Relaxed structures from a DFT study of these cases:
- Cu on Si's site with added H near the interface of SiO2 on Si(001)
- Cu on Si's site near the interface of SiO2 on Si(001)

They can include metastable forms and reference structures, such as a clean host or a free molecule. Learned potentials proposed many of the starting structures, and made any amorphous part.

A periodic cell (CuH6O86Si165, charge +1), relaxed in r2SCAN:
258
Lattice="12.1738 0 0 0 12.1738 0 -0.3008 0.1299 29.8115" pbc="T T T"
O 0.949 8.349 0.01
O 5.957 6.101 0.101
Si 9.342 11.266 0.126
O 3.791 1.415 0.216
Si 2.446 8.971 0.4
Si 2.242 0.944 0.536
O 10.386 10.089 0.487
Si 4.47 5.576 0.627
Si 11.713 7.694 0.634
Si 7.093 10.593 0.626
Si 5.276 1.949 0.679
Si 11.883 3.935 0.723
Si 7.448 6.644 0.66
Si 9.537 3.3 0.888
O 9.872 0.303 1.049
Si 2.298 11.007 1.681
Si 3.497 7.361 1.82
Si 6.089 0.108 1.917
Si 1.088 2.46 1.94
Si 7.183 8.616 1.927
Si 10.883 9.448 1.932
Si 8.392 4.988 2.028
Si 12.079 5.887 1.989
Si 4.803 3.761 2.059
Si 9.637 1.419 2.225
Si 4.144 11.595 3.139
Si 5.301 8.04 3.232
Si 0.485 10.452 3.162
Si 2.892 3.176 3.299
Si 1.739 6.674 3.257
Si 9.009 9.127 3.338
Si 7.77 0.722 3.433
Si 6.617 4.315 3.403
Si 10.217 5.587 3.385
Si 11.554 1.824 3.452
Si 1.092 8.585 4.541
Si 3.509 1.259 4.551
Si 5.96 6.208 4.633
Si 4.716 9.837 4.618
Si 10.839 3.715 4.7
Si 2.331 4.948 4.715
Si 8.405 11.001 4.676
Si 12.087 12.147 4.722
Si 7.167 2.515 4.788
Si 9.616 7.374 4.762
Si 1.742 0.654 6.008
Si 5.287 1.876 6.014
Si 0.486 4.347 6.045
Si 4.165 5.568 6.028
Si 11.485 8.014 6.017
Si 2.894 9.199 5.968
Si 6.546 10.408 6.006
Si 9.021 3.11 6.083
Si 7.76 6.765 6.057
Si 10.219 11.61 6.054
Si 5.933 0.063 7.373
Si 9.622 1.282 7.421
Si 1.101 2.496 7.369
Si 4.729 3.72 7.375
Si 8.378 4.939 7.422
Si 12.058 6.177 7.388
Si 3.522 7.39 7.367
Si 7.149 8.592 7.394
Si 10.834 9.804 7.413
Si 2.318 11.016 7.371
Si 7.755 0.685 8.736
Si 2.917 3.119 8.737
Si 10.229 5.561 8.75
Si 1.71 6.77 8.742
Si 8.98 9.186 8.747
Si 0.486 10.462 8.743
Si 11.461 1.917 8.759
Si 6.539 4.309 8.765
Si 5.332 7.973 8.768
Si 4.118 11.628 8.75
Si 12.059 0.112 10.128
Si 3.521 1.303 10.108
Si 7.157 2.503 10.127
Si 10.864 3.76 10.137
Si 2.32 4.94 10.11
Si 5.921 6.136 10.143
Si 9.557 7.349 10.106
Si 1.073 8.611 10.056
Si 4.737 9.811 10.104
Si 8.365 11.027 10.076
Si 9.01 3.134 11.446
Si 11.409 7.997 11.398
Si 2.88 9.186 11.431
Si 10.186 11.66 11.414
Si 1.703 0.754 11.5
Si 5.33 1.899 11.499
Si 0.552 4.356 11.531
Si 7.754 6.711 11.512
Si 6.548 10.432 11.463
Si 4.088 5.511 11.552
Si 10.756 9.814 12.725
Si 2.298 11.035 12.742
Si 9.6 1.306 12.777
Si -0.011 6.299 12.793
Si 3.421 7.4 12.842
Si 7.097 8.573 12.78
Si 5.962 0.08 12.851
Si 4.708 3.684 12.931
Si 8.408 4.885 12.891
Si 1.148 2.558 12.97
Si 0.465 10.331 14.02
Si 10.364 5.539 14.13
Si 8.929 9.205 14.098
Si 4.101 11.581 14.135
Si 7.809 0.753 14.19
Si 11.405 1.857 14.164
Si 5.273 7.987 14.194
Si 6.548 4.252 14.291
Cu 1.761 6.504 14.277
Si 2.965 3.11 14.46
Si 1.113 8.479 15.309
Si 9.674 7.385 15.364
Si -0.151 12.13 15.423
Si 10.733 3.653 15.539
Si 5.977 6.195 15.493
Si 8.376 11.051 15.453
Si 4.743 9.817 15.559
Si 3.549 1.099 15.663
Si 7.067 2.393 15.761
Si 2.565 5.067 15.871
O 11.94 3.722 16.643
Si 7.931 6.622 16.67
Si 11.342 8.319 16.701
Si 1.727 0.107 16.809
Si 2.789 9.329 16.791
Si 6.441 10.938 16.778
Si 10.312 11.279 16.766
Si 8.771 3.572 16.882
Si 5.509 1.02 17.009
Si 4.463 5.564 17.149
O 8.234 5.1 17.177
O 10.847 9.784 17.217
O 2.168 10.762 17.294
Si 0.945 4.507 17.466
H 5.045 4.398 17.878
O 7.815 7.669 17.907
O 11.724 7.512 18.042
H 10.087 12.081 17.994
O 3.038 8.36 18.099
O 1.243 0.883 18.153
O 6.931 10.213 18.175
O 9.226 3.098 18.379
O 1.495 3.484 18.607
Si 4.179 7.335 18.687
Si 11.961 6.074 18.754
Si 7.031 8.734 18.833
O 10.488 5.404 18.944
O 5.512 8.21 18.987
Si 1.72 2.014 19.208
Si 4.767 1.183 19.278
O 3.306 1.871 19.45
Si 9.746 4.101 19.56
O 4.626 11.837 19.874
O 5.772 2.06 20.19
O 0.515 6.34 20.158
O 3.762 6.764 20.17
O 7.848 8.831 20.213
O 10.84 3.291 20.399
O 8.505 4.634 20.429
H 2.281 11.051 20.492
O 0.853 1.816 20.555
O 6.131 5.725 20.744
O 8.122 1.518 21.137
O 8.7 11.15 21.135
Si 3.603 11.313 21.057
O 10.652 0.789 21.21
Si 11.583 2.12 21.21
H 2.462 7.99 21.189
Si 4.77 6.33 21.393
Si 6.654 2.038 21.547
Si 7.341 4.942 21.488
Si 8.127 9.7 21.553
Si 9.155 0.411 21.7
Si 0.566 6.944 21.652
O 4.184 9.957 21.712
O 1.725 8.055 21.804
O 11.331 7.641 22.018
O 6.779 3.55 22.101
O 3.502 0.282 22.199
O 4.062 5.188 22.282
O 5.153 7.628 22.265
O 6.726 9.812 22.339
O 9.214 9.032 22.518
O 0.783 5.67 22.627
Si 5.264 9.197 22.631
O 5.966 1.105 22.689
O 11.788 2.662 22.716
O 7.823 5.872 22.725
Si 4.424 1.118 23.223
O 3.934 2.651 23.155
O 9.981 4.571 23.196
Si 10.422 8.23 23.204
O 9.037 0.47 23.313
Si 3.906 4.202 23.558
Si 8.975 5.662 23.845
Si 11.012 3.514 23.85
O 9.777 7.037 24.1
O 2.477 4.482 24.244
Si 1.098 5.296 24.158
O 11.318 9.147 24.201
O 4.999 9.406 24.221
O 11.327 0.24 24.452
Si 9.874 0.926 24.609
O 4.295 0.455 24.703
O 10.105 2.519 24.739
O -0.073 4.323 24.732
O 5.057 4.497 24.667
O 1.185 6.654 25.015
O 1.735 11.998 24.954
O 8.379 5.132 25.244
O 4.801 7.038 25.154
Si 5.444 8.483 25.482
O 7.073 8.472 25.62
Si 0.253 12.15 25.591
Si 11.201 9.373 25.811
Si 3.119 12.279 25.763
O 9.11 0.46 25.93
Si 4.943 5.594 25.854
O 9.606 9.425 26.076
O -0.215 10.741 26.281
Si 1.135 7.371 26.459
O 2.274 8.521 26.501
O 0.331 1.31 26.551
O 11.877 8.124 26.611
Si 8.093 9.269 26.605
O 2.926 1.393 26.742
Si 7.751 5.076 26.725
O 3.336 11.004 26.73
O 3.671 5.213 26.755
O 6.272 5.721 26.756
O 7.474 10.756 26.794
O 4.83 8.959 26.908
O 7.483 3.548 27.166
Si 8.281 12.102 27.184
Si 3.332 9.479 27.257
Si 1.562 1.923 27.449
O 1.739 3.544 27.62
O 1.387 6.207 27.58
O 7.253 1.034 27.746
O 8.725 5.886 27.747
Si 2.47 5 27.801
O 8.188 8.496 28.023
Si 7.271 2.518 28.383
O 9.309 11.747 28.381
Si 8.732 7.163 28.777
O 3.006 9.399 28.847
O 1.255 1.213 28.879
H -0.185 4.314 29.13
O 5.872 2.625 29.218
H 6.011 10.508 29.191
O 3.15 5.166 29.268
O 10.258 7.424 29.327
O 8.533 2.791 29.353

A periodic cell (CuH6O86Si165, charge -2, net moment 1 μB), relaxed in r2SCAN:
258
Lattice="12.1738 0 0 0 12.1738 0 -0.3008 0.1299 29.8115" pbc="T T T"
O 5.969 6.078 0.09
Si 9.348 11.247 0.124
O 3.808 1.395 0.198
Si 2.457 8.954 0.403
Si 2.26 0.923 0.54
O 10.407 10.087 0.486
Si 4.482 5.557 0.633
Si 11.725 7.68 0.637
Si 7.103 10.57 0.632
Si 5.288 1.926 0.687
Si 11.9 3.914 0.731
Si 7.456 6.623 0.669
Si 9.553 3.288 0.895
O 9.867 0.31 1.012
Si 2.312 10.985 1.683
Si 3.508 7.342 1.821
Si 6.102 0.087 1.923
Si 1.108 2.437 1.943
Si 7.192 8.591 1.933
Si 10.899 9.43 1.933
Si 8.403 4.971 2.033
Si 12.092 5.871 1.987
Si 4.816 3.74 2.062
Si 9.65 1.4 2.223
Si 4.158 11.569 3.148
Si 5.311 8.015 3.243
Si 0.5 10.424 3.17
Si 2.908 3.15 3.31
Si 1.752 6.65 3.263
Si 9.025 9.098 3.337
Si 7.79 0.698 3.436
Si 11.571 1.79 3.447
Si 6.63 4.292 3.41
Si 10.234 5.563 3.391
Si 3.525 1.23 4.562
Si 5.972 6.183 4.645
Si 1.105 8.557 4.551
Si 4.728 9.811 4.631
Si 10.861 3.683 4.695
Si 2.346 4.924 4.724
Si 8.418 10.969 4.674
Si 12.102 12.118 4.729
Si 7.185 2.49 4.791
Si 9.631 7.35 4.769
Si 1.757 0.623 6.02
Si 5.308 1.847 6.023
Si 4.178 5.54 6.045
Si 11.499 7.984 6.03
Si 2.907 9.167 5.984
Si 6.565 10.381 6.016
Si 9.047 3.079 6.081
Si 0.499 4.317 6.054
Si 7.775 6.741 6.067
Si 10.231 11.569 6.055
Si 5.949 0.034 7.387
Si 9.635 1.239 7.414
Si 1.115 2.463 7.376
Si 4.745 3.686 7.387
Si 8.408 4.906 7.418
Si 12.073 6.146 7.402
Si 3.535 7.361 7.389
Si 7.164 8.568 7.409
Si 10.851 9.773 7.43
Si 2.33 10.984 7.388
Si 7.777 0.656 8.751
Si 11.461 1.875 8.755
Si 2.924 3.093 8.751
Si 6.573 4.281 8.756
Si 10.239 5.537 8.764
Si 1.72 6.736 8.764
Si 5.353 7.949 8.781
Si 8.999 9.152 8.766
Si 0.504 10.42 8.769
Si 4.138 11.589 8.767
Si -0.102 0.081 10.14
Si 3.521 1.265 10.115
Si 7.174 2.478 10.139
Si 10.879 3.712 10.125
Si 2.331 4.901 10.13
Si 5.951 6.091 10.132
Si 9.593 7.327 10.143
Si 1.086 8.572 10.096
Si 4.726 9.771 10.134
Si 8.386 10.999 10.096
Si 10.211 11.622 11.443
Si 1.711 0.708 11.53
Si 5.329 1.878 11.499
Si 9.022 3.125 11.46
Si 0.52 4.339 11.519
Si 4.133 5.52 11.521
Si 7.766 6.693 11.515
Si 11.442 7.933 11.452
Si 2.906 9.107 11.476
Si 6.562 10.399 11.467
Si 9.617 1.293 12.787
Si 0.075 6.224 12.84
Si 7.107 8.552 12.809
Si 10.803 9.779 12.764
Si 2.276 10.965 12.767
Si 5.949 12.225 12.842
Si 4.699 3.677 12.905
Si 8.423 4.882 12.924
Si 3.363 7.266 12.883
Si 1.147 2.544 12.96
Si 10.387 5.582 14.124
Si 5.24 7.967 14.144
Si 8.949 9.191 14.102
Si 0.453 10.351 14.117
Si 4.088 11.546 14.133
Si 7.794 0.751 14.167
Si 11.405 1.881 14.19
Si 6.525 4.252 14.27
Cu 1.712 6.702 14.357
Si 2.962 3.13 14.45
Si 9.726 7.421 15.425
Si 8.352 11.054 15.427
Si 10.732 3.7 15.528
Si 5.968 6.207 15.478
Si 1.037 8.549 15.499
Si 12 12.157 15.452
Si 3.533 1.113 15.602
Si 4.679 9.771 15.567
Si 7.058 2.398 15.737
Si 2.526 5.096 15.765
Si 7.932 6.624 16.628
O 11.906 3.758 16.679
Si 6.402 10.91 16.728
Si 1.725 0.182 16.807
Si 11.317 8.477 16.823
Si 10.24 11.359 16.785
Si 8.766 3.581 16.85
Si 2.703 9.432 16.866
Si 5.487 1.008 16.955
Si 4.394 5.612 17.093
O 8.225 5.102 17.174
Si 0.953 4.587 17.402
O 10.661 9.88 17.381
O 2.275 10.928 17.43
H 9.964 0.081 17.941
H 4.981 4.495 17.903
O 7.782 7.647 17.898
O 1.223 1.038 18.107
O 11.605 7.631 18.192
O 3.023 8.478 18.199
O 6.902 10.207 18.151
O 9.21 3.104 18.366
O 1.478 3.624 18.639
Si 11.94 6.14 18.712
Si 4.146 7.383 18.655
Si 7.014 8.729 18.798
O 10.493 5.41 18.938
O 5.506 8.203 19.034
Si 4.742 1.218 19.215
Si 1.717 2.134 19.173
O 3.3 1.945 19.436
Si 9.736 4.117 19.523
O 4.588 11.886 19.863
O 0.507 6.31 20.146
O 3.744 6.766 20.149
O 5.768 2.065 20.154
O 7.847 8.843 20.185
O 10.792 3.305 20.42
O 8.502 4.65 20.419
O 0.858 1.884 20.535
H 2.255 11.048 20.499
O 6.125 5.733 20.743
Si 3.583 11.338 21.031
O 8.116 1.51 21.124
H 2.438 7.969 21.127
O 8.721 11.15 21.141
O 10.665 0.799 21.206
Si 11.584 2.147 21.185
Si 4.755 6.348 21.356
Si 6.642 2.037 21.504
Si 7.334 4.94 21.465
Si 8.13 9.695 21.519
Si 0.564 6.923 21.62
Si 9.165 0.42 21.68
O 4.192 9.998 21.707
O 1.74 8.018 21.791
O 11.339 7.632 22.017
O 6.773 3.544 22.077
O 3.467 0.293 22.197
O 5.138 7.64 22.248
O 4.061 5.205 22.271
O 6.737 9.812 22.327
O 9.21 9.019 22.498
O 0.771 5.66 22.622
Si 5.265 9.209 22.601
O 5.951 1.106 22.656
O 11.789 2.66 22.711
O 7.812 5.854 22.726
Si 4.414 1.122 23.195
O 3.931 2.659 23.15
O 9.981 4.564 23.202
Si 10.415 8.22 23.183
O 9.047 0.487 23.3
Si 3.91 4.214 23.536
Si 11.021 3.51 23.844
Si 8.968 5.654 23.837
Si 1.1 5.294 24.145
O 9.769 7.032 24.089
O 2.484 4.489 24.236
O 11.305 9.14 24.192
O 5.008 9.408 24.202
O 11.336 0.234 24.446
Si 9.883 0.925 24.597
O 4.298 0.458 24.683
O 10.123 2.515 24.749
O -0.065 4.318 24.731
O 5.062 4.5 24.652
O 1.739 11.988 24.945
O 1.188 6.651 25.006
O 4.8 7.038 25.143
O 8.381 5.126 25.244
Si 5.448 8.485 25.46
O 7.076 8.467 25.611
Si 0.259 12.142 25.585
Si 3.128 12.274 25.745
Si 4.946 5.593 25.84
Si 11.2 9.361 25.8
O 9.124 0.444 25.919
O 9.609 9.413 26.079
O -0.211 10.73 26.268
O 0.342 1.297 26.549
Si 1.143 7.362 26.451
O 2.279 8.516 26.49
O 11.884 8.116 26.599
Si 8.093 9.258 26.605
O 2.935 1.385 26.727
Si 7.753 5.074 26.724
O 3.676 5.208 26.742
O 6.273 5.721 26.743
O 3.342 10.997 26.712
O 7.478 10.75 26.779
O 4.834 8.958 26.889
O 7.478 3.547 27.167
Si 8.295 12.09 27.177
Si 3.338 9.474 27.251
Si 1.577 1.909 27.45
O 1.753 3.532 27.61
O 1.396 6.196 27.568
O 7.277 1.032 27.732
O 8.726 5.886 27.74
Si 2.481 4.99 27.798
O 8.184 8.484 28.018
Si 7.287 2.511 28.388
O 9.317 11.715 28.369
Si 8.735 7.155 28.787
O 3.012 9.388 28.835
O 1.276 1.192 28.872
H -0.178 4.288 29.131
O 5.887 2.602 29.217
H 6.031 10.489 29.189
O 8.555 2.791 29.342
O 3.165 5.154 29.257
O 10.266 7.422 29.315
O 0.66 8.461 29.806

A periodic cell (CuH6O86Si165, charge -3), relaxed in r2SCAN:
258
Lattice="12.1738 0 0 0 12.1738 0 -0.3008 0.1299 29.8115" pbc="T T T"
O 5.979 6.066 0.093
Si 9.361 11.25 0.117
O 3.82 1.392 0.198
Si 2.466 8.95 0.411
Si 2.271 0.924 0.548
O 10.432 10.103 0.481
Si 4.492 5.552 0.647
Si 11.733 7.681 0.641
Si 7.12 10.565 0.639
Si 5.296 1.922 0.705
Si 11.917 3.911 0.739
Si 7.463 6.615 0.682
Si 9.569 3.291 0.901
O 9.871 0.327 0.988
Si 2.329 10.982 1.687
Si 3.525 7.34 1.831
Si 6.121 0.082 1.933
Si 7.21 8.585 1.94
Si 10.917 9.436 1.931
Si 1.128 2.436 1.954
Si 8.422 4.969 2.042
Si 12.11 5.872 1.988
Si 4.83 3.736 2.077
Si 9.669 1.398 2.221
Si 0.522 10.416 3.175
Si 4.179 11.562 3.157
Si 2.927 3.142 3.326
Si 1.771 6.642 3.27
Si 5.331 8.009 3.253
Si 9.049 9.089 3.335
Si 7.816 0.69 3.441
Si 6.653 4.287 3.42
Si 10.257 5.554 3.397
Si 11.591 1.777 3.45
Si 3.552 1.222 4.575
Si 1.132 8.55 4.558
Si 4.755 9.806 4.641
Si 10.889 3.673 4.7
Si 2.373 4.918 4.737
Si 5.999 6.179 4.657
Si 8.448 10.957 4.674
Si -0.041 12.11 4.736
Si 7.217 2.485 4.797
Si 9.662 7.343 4.772
Si 1.788 0.61 6.036
Si 5.342 1.842 6.031
Si 11.53 7.969 6.039
Si 2.936 9.156 5.993
Si 6.599 10.372 6.021
Si 9.079 3.07 6.089
Si 0.528 4.306 6.063
Si 4.208 5.531 6.06
Si 7.809 6.736 6.074
Si 10.265 11.549 6.056
Si 9.678 1.219 7.408
Si 1.151 2.456 7.388
Si 4.782 3.676 7.405
Si 8.445 4.9 7.425
Si -0.062 6.134 7.413
Si 3.569 7.355 7.403
Si 7.204 8.563 7.421
Si 10.889 9.757 7.438
Si 2.365 10.968 7.403
Si 5.993 12.203 7.389
Si 7.83 0.639 8.752
Si 11.496 1.852 8.755
Si 2.956 3.091 8.772
Si 6.615 4.274 8.771
Si 10.278 5.522 8.771
Si 1.759 6.725 8.78
Si 5.395 7.94 8.789
Si 9.044 9.141 8.782
Si 0.542 10.386 8.787
Si 4.187 11.579 8.763
Si -0.061 0.057 10.138
Si 3.56 1.246 10.114
Si 7.239 2.461 10.137
Si 10.917 3.688 10.122
Si 1.134 8.547 10.134
Si 4.78 9.771 10.134
Si 8.446 10.995 10.118
Si 2.372 4.902 10.161
Si 5.983 6.082 10.15
Si 9.648 7.315 10.152
Si 1.752 0.661 11.526
Si 5.388 1.857 11.47
Si 9.071 3.116 11.483
Si 0.54 4.324 11.518
Si 7.819 6.678 11.513
Si 11.489 7.882 11.489
Si 2.984 9.088 11.482
Si 6.62 10.385 11.474
Si 10.274 11.618 11.479
Si 4.169 5.543 11.559
Si 9.696 1.304 12.834
Si 7.205 8.542 12.812
Si 10.875 9.757 12.78
Si 2.329 10.927 12.781
Si 5.995 12.217 12.834
Si 1.199 2.513 12.914
Si 4.774 3.649 12.867
Si 8.448 4.877 12.944
Si 0.088 6.154 12.892
Si 3.424 7.303 12.948
Si 10.398 5.551 14.145
Si 5.35 7.954 14.12
Si 9.023 9.194 14.117
Si 4.147 11.513 14.136
Si 7.833 0.749 14.16
Si 11.508 1.918 14.232
Si 0.522 10.285 14.151
Si 6.561 4.232 14.275
Cu 1.75 6.673 14.325
Si 3.045 3.036 14.352
Si 8.37 11.059 15.427
Si -0.093 12.148 15.415
Si 5.972 6.172 15.492
Si 9.771 7.419 15.454
Si 4.747 9.729 15.549
Si 3.594 1.083 15.6
Si 10.97 3.763 15.616
Si 2.533 4.956 15.595
Si 1.049 8.457 15.557
Si 7.167 2.407 15.743
Si 7.961 6.598 16.617
Si 6.422 10.899 16.75
Si 10.273 11.454 16.723
Si 1.789 0.097 16.807
Si 2.76 9.353 16.821
Si 8.937 3.577 16.854
Si 0.763 4.33 16.926
Si 11.3 8.538 16.912
Si 5.544 1.036 16.968
Si 4.336 5.523 17.05
O 8.33 5.08 17.137
O 10.671 9.992 17.348
O 2.384 10.856 17.384
O 0.394 5.767 17.624
H 10.005 0.215 17.854
H 4.986 4.439 17.862
O 7.822 7.602 17.913
O 1.261 0.786 18.199
O 3.067 8.436 18.185
O 6.882 10.154 18.17
O 0.998 3.386 18.277
O 9.269 3.122 18.413
O 11.359 7.871 18.427
Si 4.143 7.298 18.625
Si 11.718 6.365 18.832
Si 7.016 8.668 18.797
Si 1.579 2.107 19.046
O 5.526 8.085 19.023
O 10.367 5.513 19.058
Si 4.615 1.357 19.163
O 3.194 2.183 19.263
Si 9.682 4.16 19.584
O 4.367 12.038 19.821
O 3.705 6.722 20.134
O 5.619 2.152 20.184
O 0.434 6.335 20.179
O 7.834 8.814 20.199
O 8.399 4.606 20.449
O 0.795 1.955 20.476
O 10.752 3.416 20.52
H 2.152 11.007 20.56
O 6.07 5.724 20.804
Si 3.477 11.399 21.027
O 7.997 1.48 21.084
H 2.41 7.953 21.083
O 8.709 11.151 21.133
O 10.589 0.87 21.157
Si 11.542 2.197 21.178
Si 4.696 6.365 21.368
Si 6.54 2.038 21.495
Si 7.265 4.918 21.52
Si 8.121 9.693 21.512
Si 9.103 0.447 21.644
Si 0.555 6.931 21.654
O 4.215 10.111 21.686
O 1.756 8.004 21.791
O 6.713 3.519 22.136
O 11.346 7.651 22.072
O 3.333 0.343 22.205
O 5.061 7.695 22.213
O 4.005 5.247 22.322
O 6.734 9.81 22.33
O 9.206 9.036 22.505
O 5.855 1.077 22.626
O 0.772 5.66 22.644
Si 5.239 9.257 22.577
O 11.779 2.64 22.728
O 7.777 5.833 22.766
Si 4.329 1.132 23.19
O 3.889 2.683 23.176
O 9.978 4.577 23.211
Si 10.395 8.238 23.214
O 9.015 0.533 23.268
Si 3.879 4.235 23.57
Si 11.005 3.506 23.848
Si 8.955 5.653 23.855
O 9.735 7.044 24.104
Si 1.077 5.298 24.174
O 11.28 9.155 24.229
O 4.982 9.431 24.185
O 2.464 4.505 24.296
O 11.291 0.234 24.463
Si 9.84 0.935 24.584
O 4.243 0.451 24.672
O -0.085 4.311 24.744
O 5.044 4.507 24.675
O 10.095 2.522 24.753
O 1.134 6.661 25.028
O 1.691 11.991 24.959
O 4.799 7.051 25.128
O 8.39 5.115 25.265
Si 5.43 8.506 25.438
O 7.058 8.49 25.6
Si 0.216 12.158 25.605
Si 3.086 12.274 25.747
Si 4.943 5.616 25.85
Si 11.174 9.377 25.836
O 9.063 0.443 25.893
O 9.583 9.426 26.104
O -0.247 10.751 26.303
Si 1.117 7.372 26.475
O 2.259 8.521 26.493
O 0.315 1.318 26.564
O 11.864 8.135 26.635
Si 8.064 9.262 26.62
O 2.91 1.392 26.72
Si 7.749 5.078 26.74
O 6.278 5.745 26.741
O 3.308 11.002 26.716
O 3.675 5.251 26.764
O 7.448 10.752 26.803
O 4.816 8.974 26.869
O 7.456 3.555 27.182
Si 8.276 12.092 27.181
Si 3.321 9.477 27.251
Si 1.562 1.924 27.458
O 1.755 3.546 27.608
O 1.385 6.205 27.586
O 7.273 1.04 27.749
Si 2.48 5.005 27.814
O 8.729 5.883 27.753
O 8.158 8.47 28.021
Si 7.287 2.519 28.406
O 9.318 11.715 28.354
Si 8.734 7.154 28.801
O 3.016 9.381 28.836
O 1.279 1.204 28.88
H -0.164 4.277 29.137
O 5.892 2.609 29.235
H 6.043 10.484 29.198
O 8.566 2.803 29.342
O 3.163 5.154 29.272
O 10.269 7.433 29.314
O 0.671 8.457 29.804
